Calculated properties

| formula | space group | system | functional | remark | result | observed |
|---|---|---|---|---|---|---|
| CdGa2HfO6 | P-3m1 | (10-10) surface, 5.9 Å film | HSE06 hybrid DFT | - | ionisation energy 6.7 eV | - |
| TiMo2RuN4 | P-3m1 | N-site F (next to 3 Mo and 3 Ru), 1-in-16 replacement | HSE06 hybrid DFT | - | DOS near E_F (about ±0.4 eV) 0.337 states/eV per atom | - |
| Hf2ZrAgN | P4/mmm | neutral B interstitial, 30-atom cell, from the pure elements | r2SCAN meta-GGA | - | formation energy E_f -0.2 eV | - |
| CaTaN2 | R-3m | (11-20) face, 9.4 Å thick film | DFT-LDA | - | E_vac − E_F 2.2 eV | - |
| WTiC2 | Pmm2 | Ti-site Ta, 1-in-8 replacement | PET-MAD-S 1.6 (machine-learned potential) | - | energy of substitution 0.2 eV | - |
| MgCuAs | P3m1 | - | HSE03 | - | DOS near E_F (about ±0.2 eV) 0.089 states/eV per atom | - |
| MgPt5As | P4/mmm | - | GGA-PBEsol | - | DOS near E_F (about ±0.4 eV) 0.438 states/eV per atom | - |
| La9In3C2 | P-3m1 | neutral C vacancy, 28-atom supercell, referenced to the pure elements | r²SCAN+SOC | - | formation energy E_f 1.3 eV | - |
| Sc4FeBi | C2/c | (010) surface, 12.4 Å film | HSE06 hybrid DFT | - | DOS near E_F (about ±0.2 eV) 0.520 states/eV per atom | - |
| Sc2Ge | P4/nmm | (001) surface, 14.8 Å film | PET-MAD-S 1.6 (machine-learned potential) | - | E_surf 1.1 J m-2 | - |
| rock-salt ScS | Fm-3m | Zn substituting for Sc, 1 in 16 | r2SCAN meta-GGA | - | DOS near E_F (about ±0.4 eV) 0.474 states/eV per atom | - |
| CeO2 | - | (111) film, about 9 Å thick, with Se for the outermost O | HISS | - | electron affinity χ 6.3 eV | - |
| thortveitite-type In2Ge2O7 | C2/m | Ca substituting for In, 1 in 6 | MACE-MPA-0+D3(BJ) (machine-learned potential) | - | energy of substitution -2.5 eV | - |
| Co2Si3 | P-3m1 | (0001) face, 18.5 Å thick film | GGA-PBEsol | - | DOS near E_F (about ±0.2 eV) 0.375 states/eV per atom; spin polarisation in the vicinity of the Fermi level 17.95 %; maximum local spin moment 0.376 Bohr magnetons | - |
| Mg2SiO4 | P-3m1 | - | RS-DDH | - | calculated largest energy gap near the Fermi level 8.509 eV; calculated HOMO-LUMO energy gap ΔE_HL 8.509 eV | Mg2SiO4 (forsterite, Pnma): band gap 8.8 eV (298 K, approximate value) |
| Au4Ag2Cd2Sn | C2/m | - | HSE06 hybrid DFT | - | calculated bandgap energy 0.0 eV | - |
| Ta3GaC | Cmcm | Hf substituting for Ta (15-fold site), 1 in 18 | r2SCAN meta-GGA | - | energy of substitution -0.4 eV | - |
| Mn2Zn5 | C2/c | (100) face, 11.7 Å thick film | r2SCAN meta-GGA | not the ground state | E_surf 1.2 J m-2 | - |
| Zn3SbI3 | Pm | Bi substituting for Sb, 1 in 4 | GGA-PBEsol | - | energy of substitution 0.5 eV | - |
| Ir | R-3m | - | r²SCAN+SOC | - | DOS near E_F (about ±0.2 eV) 1.039 states/eV per atom; mean magnitude of the group velocity on the Fermi surface 5.108 10⁵ m/s | - |
| TaSi3C4 | P3m1 | - | r2SCAN meta-GGA | - | DOS near E_F (about ±0.4 eV) 0.240 states/eV per atom | - |
| Ba2Mg17 | R-3m | Ba-site Sr, 1-in-4 replacement | AM05 | - | DOS near E_F (about ±0.4 eV) 0.506 states/eV per atom | - |
| rh-In2O3 | - | In-site Sr, 1-in-16 replacement | r²SCAN+D3(BJ)-ATM | - | M_tot per cell 1 Bohr magnetons; maximum local spin moment 0.127 Bohr magnetons | - |
| NaBa4CuC2O10 | I-42m | neutral O vacancy (site 1 of 3), 36-atom supercell, referenced to the pure elements | r2SCAN meta-GGA | - | formation energy E_f 4.9 eV | - |